DFT results

According to r2SCAN meta-GGA, Al2FeNi5 (I4/mmm) has a formation energy of -0.37 eV per atom.